| compound | symmetry | system | theory | remark | result |
|---|---|---|---|---|---|
| the CsCl-type IrAl(110) / about 10 Å of melt-quenched TiN / CsCl-type IrAl(110) junction | - | the lowest in energy of 3 small samples, listed from the bottom up, close-packed rows parallel | RPBE | the same calculation in r2SCAN missed its lab check; a learned potential made the glass | unrelaxed work of separation at the weakest rigid cut 2.64 J/m2; work of separation after relaxation at the weakest rigid cleavage plane 2.05 J/m2; rigid work of separation (between the lower IrAl and the TiN) 3.34 J/m²; rigid work of separation (between the TiN and the upper IrAl) 2.64 J/m² |
| clean Cu(111) vs. amorphous SiO₂ with 4.1 OH/nm² | - | initial uptake of isopropoxodimethylaluminium after the inhibitor bis(dimethylamino)dimethylsilane (100 Pa; a full layer wherever it stays), p_precursor = 10 Pa | transition-state theory on r2SCAN+rVV10 (no better than guessing on published processes) | this method missed its lab check on sticking probabilities; first steps on ideal surfaces, not a film's selectivity; one patch of a glass that a learned potential made; the reference surface relaxed to a lower form; the slab has a lower form; this approach missed its lab check on selectivity; uptake on Cu(111) may be too high; uptake on SiO2 is rough | lg of the substrate-to-substrate uptake rate ratio, Cu(111) divided by SiO₂, T = 150 °C 0.3; lg of the substrate-to-substrate uptake rate ratio, Cu(111) divided by SiO₂, T = 250 °C 1.5; lg of the substrate-to-substrate uptake rate ratio, Cu(111) divided by SiO₂, T = 350 °C 2.4 |
| TiN(111) ending in a complete oxygen layer at the would-be nitrogen sites, with every third O atom bonded to H | - | reaction O-H* + HfCp2Cl2 → O-Hf(C5H5)2Cl* + HCl (HfCp2Cl2 = dichlorobis(cyclopentadienyl)hafnium), lateral cell area: 0.93 nm² | rev-vdW-DF2//r2SCAN+rVV10 | not checked against measurements | ΔE_rxn (separated reactants → adsorbed products) 0.26 eV; overall reaction energy, separated reactants to separated products 0.68 eV; ΔE_des (gaseous product) 0.42 eV |
| alpha-quartz SiO2 | P3221 | interstitial Pd | r2SCAN with HSE06 band edges | a lower state may be missing; less sure for a partly filled d or f shell; an unsure finite-size correction; the host's gap may be too narrow | (+/2+) double donor level above the valence band 1.24 eV; (+/2+) double donor level below the conduction band 6.56 eV |
| Zn in the Mo Σ17 (530)[001] symmetric tilt GB (bcc) | - | 0.87 nm² per solute atom | r²SCAN | this method missed its lab check | lowest segregation energy, referenced to a substitutional site in bulk Mo (negative values favour segregation) -0.55 eV |
| substrate-free film of 6 cation layers cut parallel to (0001) from a wurtzite-type ZnO crystal (P63mc) | - | 2×2 cell (36 Å²), adsorbed ion pairs at 2 per cell, Cl⁻ on the positive face, H⁺ on the negative face | r2SCAN+rVV10 | not checked against measurements | cation interlayer relaxation Δd_1,2 vs. bulk (counted from the P+ surface) 1.2 %; cation interlayer relaxation Δd_2,3 vs. bulk (counted from the P+ surface) 0.2 %; cation interlayer relaxation Δd_3,4 vs. bulk (counted from the P+ surface) 0.4 %; cation interlayer relaxation Δd_4,5 vs. bulk (counted from the P+ surface) 0.3 %; cation interlayer relaxation Δd_5,6 vs. bulk (counted from the P+ surface) 0.6 % |
| WSF₂ → WF₂ + S (gas phase) | - | - | r2SCAN-D4//ωB97X-D3(BJ) | not checked against measurements; a ground state's spin is unsure | BDE(0 K) 5.87 eV |
| gas-phase dissociation MgMe(NH2)⁻ → Mg(NH2) + CH3⁻ | - | - | ωB97M-V//ωB97X-D3(BJ) | not checked against measurements; the ion is at best metastable | dissociation energy D_0 2.80 eV |
| peroxy linkage formed by self-trapped holes (charge state +2) in an amorphous oxide of In and Ga in the atomic ratio 1:2 | - | on atoms within a few Å of an O site at the VBM, initial O–Ga bond lengths 1.85, 1.89 and 1.92 Å | HSE06 (relaxed in HSE06) | a learned potential made the glass; not checked against measurements, and a related check on crystals missed; one site in one model | effective correlation energy U -0.86 eV |
| gaseous RuHCl2 | - | name: dichlorohydridoruthenium | ωB97M-V//ωB97X-D3(BJ) | - | energy change of the cation on relaxation from the neutral geometry -0.42 eV; energy of the optimised anion relative to the vertically formed anion -0.18 eV |
| gas-phase dissociative ionization e⁻ + ZnEtF → ZnEt⁺ + F + 2 e⁻ | - | - | ωB97M-V//ωB97X-D3(BJ) | not checked against measurements | thermodynamic threshold (T = 0 K) 12.46 eV |
| gaseous HfMeF3 | - | name: trifluoro(methyl)hafnium | ωB97M-V without VV10//ωB97X-D3(BJ) | - | magnitude of the dipole moment 1.03 D |
| N adatom on Si-terminated HfSi(210) (lattice parameters b < c < a) | - | - | rev-vdW-DF2 | - | net charge of the adsorbed species by Bader analysis -1.80 e; work function shift on adsorption at 1 adsorbate per 1.07 nm² 0.17 eV; largest harmonic frequency of the adsorbed species 557 cm^-1 |
| the reaction SiCl2CH3* → SiClCH3* + Cl* on Co/Si-terminated CoSi(100) | - | - | harmonic transition-state theory on RPBE//rev-vdW-DF2 | - | log₁₀ of the forward rate constant kf (s⁻¹) at 200 °C 11.1; log₁₀ of the forward rate constant kf (s⁻¹) at 300 °C 11.5; log₁₀ of the forward rate constant kf (s⁻¹) at 400 °C 11.8; log10 of the reverse reaction rate per site in s⁻¹ at unit coverages and 300 °C 13.1 |
| SnH₃⁻(g) → SnH₂⁻(g) + H(g) | - | - | ωB97M-V//ωB97X-D3(BJ) | not checked against measurements | dissociation energy D_0 2.76 eV |
| gaseous B(NH3) | - | name: ammineboron | PBE0-D3(BJ)//ωB97X-D3(BJ) | not checked against measurements | vertical detachment energy (VDE) of the anion as a loosely bound fragment complex 1.83 eV |
| ligand exchange [Sr(H₂O)₉]²⁺ + C₂O₄²⁻ ⇄ [Sr(C₂O₄)(H₂O)₆]⁰ + 3 H₂O in aqueous medium | - | ligand, in any protonation state: oxalate | ωB97M-V/C-PCM//B3LYP-D4 with no outer waters | the same calculation in ωB97M-V/SMD missed its lab check | log stability constant (log₁₀ K) at 25 °C 9.6 |
| low-density a-InGaZnO₄ (ρ = 5.24 g/cm³) | - | H atom (of a hydroxyl; nearest O at 0.977 and 2.00 Å; its O has Ga at 1.88 Å (which has 4 O), In at 2.17 Å (5 O)) at interstitial H (charge +1; as a hydroxyl; nearest metals Ga at 2.3 Å, Zn at 2.5 Å, In at 2.6 Å, Ga at 2.8 Å and Zn at 3.4 Å) | HSE06 on r2SCAN geometries | such values missed their lab check, which had only other elements; a learned potential made the glass; includes a lasting rearrangement of the glass | C_Q(²H) 0.261 MHz; quadrupolar asymmetry 0.10 |
| unrelaxed (coherent) Si₀.₅Ge₀.₅(001)-(2×1) layer with the in-plane lattice of Si, −2.0% strain, H-terminated surface | - | reaction H* + H* → H2(g) (recombinative desorption) at the two atoms of one dimer (Ge-H and Ge-H), 2.36 nm² slab cell | rev-vdW-DF2//r2SCAN+rVV10 | r2SCAN+rVV10 missed its lab check on barriers; a higher saddle may lie on the way; one random arrangement of the alloy; other bonds change too; the surface rearranged as it relaxed | ΔE‡ 1.97 eV; Ea,rev (from adsorbed products) 1.01 eV |
| AlN(10-10), with one OH on each top Al and one H on each top N, after replacing 1.1 OH per nm² by Cl | - | reaction OH(surface) + 1/2 Cl2(g) → Cl(surface) + 1/2 O2(g) + 1/2 H2(g), lateral cell area of 0.93 nm² | HSE06//r2SCAN+rVV10 | not checked against measurements; the starting surface has a lower form | coverage-averaged reaction energy, 0 → this coverage 1.46 eV |
| single Sn atom on freestanding monolayer h-BN with one B vacancy | - | adsorbed state, 71-atom supercell of the sheet | HSE06+rVV10 on r2SCAN+rVV10 geometries | - | HOMO energy relative to the vacuum level on the atom's side -6.26 eV; E_LUMO − E_vac (atom side) -4.46 eV |
| Sc-substituted wurtzite GaN (25% cation-site substitution) | - | no applied stress, one SQS realization with cell contents Ga₃₆Sc₁₂N₄₈ | GGA-PBEsol | - | a lattice parameter 3.268 Å; cell parameter c 5.197 Å |
| gas-phase reaction HF + Si(NH2)(OSiH3)3 → NH3 + SiF(OSiH3)3 | - | second reactant: a molecular model of an amino group on oxide; surface modeled: silicon oxynitride | ωB97M-V//ωB97X-D3(BJ) | not checked against measurements | enthalpy change of the reaction at 298 K -81.4 kJ mol⁻¹; Gibbs free energy of reaction at 100 °C and 1 bar -79.1 kJ mol⁻¹; Gibbs free energy of reaction at 200 °C and 1 bar -78.2 kJ mol⁻¹; Gibbs free energy of reaction at 300 °C and 1 bar -77.1 kJ mol⁻¹; Gibbs free energy of reaction at 400 °C and 1 bar -75.8 kJ mol⁻¹ |
| NH₂/NH-terminated amorphous Si₃N₄ (4.3 NH₂/nm², 4.3 NH/nm²) | - | Mo(CO)6 adsorbed on a full inhibitor layer of HCOOH (bound by HCOOH + NH2* → CHO2* + NH3; 4.3 per nm²), less one molecule per cell,, lateral cell area: 1.16 nm² | ωB97M-V//r2SCAN+rVV10 | not checked against measurements; one patch of a glass that a learned potential made; the slab has a lower form | adsorption energy of the intact molecule, negative when bound -0.71 eV |
| the gas-phase ion-pair formation e⁻ + MgClI → MgCl⁺ + I⁻ + e⁻ | - | - | ωB97M-V//ωB97X-D3(BJ) | not checked against measurements | thermodynamic threshold (T = 0 K) 8.08 eV |
| substitutional Cl impurity at a lattice site 4.5 Å beneath the (111) surface of Pd | - | - | rev-vdW-DF2 | this method missed its lab check on pure metals | reaction energy for substituting Cl for Pd, consuming HCl(g) and yielding ½ H₂(g) and Pd(s) 2.04 eV |
| InAs (F-43m) with Sn on 3.7% of the In sites (6.6×10²⁰ cm⁻³) | - | periodic array of neutral dopants, at the undoped r2SCAN+rVV10 lattice, no spin-orbit coupling | HSE06 on r2SCAN geometries | not checked against measurements | doping-induced valence band edge shift (aligned at the host cores) -0.046 eV; valence-band-edge spectral weight after doping 99 %; atom-projected weight of Sn at the valence band edge EV 0.6 %; host-core-aligned shift of the conduction band minimum (CBM) with doping -0.160 eV; unfolded spectral weight of the conduction band minimum 95 %; Sn share of the CB edge 4.4 % |
| VSi₂ | P6₂22, no. 180 | random substitution of silicon by vanadium, 5% of Si sites, equivalent to 3.2 per 100 total lattice sites, no thermal vibrations, isotropic average | r2SCAN + Kubo-Greenwood on PBEsol geometries | not checked against measurements; the host has few or slow carriers, so it may be off severalfold | ρ0 119 μΩ·cm; residual resistivity per unit defect concentration 37 μΩ cm per % of sites |
| the gas-phase dissociative electron attachment e⁻ + SnCl4(NH3) → SnCl4⁻ + NH3 | - | - | B2GP-PLYP-D3(BJ)//ωB97X-D3(BJ) | not checked against measurements | thermodynamic threshold (T = 0 K) -1.85 eV |
| amorphous In-Ga-Zn oxide (In:Ga:Zn = 1:1:4) | - | O atom (bonded to 1 In and 3 Zn; 2.95 Å from the defect) at an O vacancy (charge 0; the missing O was bonded to 4 Zn; nearest metals Zn at 1.7 Å, Zn at 1.9 Å, Zn at 1.9 Å, Zn at 3.0 Å and In at 3.4 Å) | r²SCAN | not checked against measurements; a learned potential made the glass; with the core hole its sign may differ | initial-state O 1s core-level binding energy shift relative to the O average in the defect-free film 0.14 eV; change in the atom's initial-state O 1s binding energy on introducing the defect 0.02 eV |
| AlAs | F4̄3m, no. 216 | Al-site C at the (111) ISF, q = +1 | r²SCAN | - | Q_Bader(C), site nearest the fault plane -0.80 e; d_min(C–X) at the site nearest the fault plane, X = any neighboring atom 2.109 Å; QTAIM charge of C at a site remote from the fault -0.80 e; shortest interatomic distance to C at a site far from the fault 2.111 Å |
| wurtzite AlN with Be on 16.7% of the cation sites and Si on 16.7% of the cation sites | - | stress-free, one quasi-random Al32Be8Si8N48 cell | LDA | the same calculation in r2SCAN+rVV10 missed its lab check | ε∞,⊥ 4.55; electronic dielectric constant along [0001] 4.77 |